## PtNi<sub>5</sub>Al<sub>2</sub> [R-3m], at 6 GPa
PBEsol results
volume: 11.4 Å³ per atom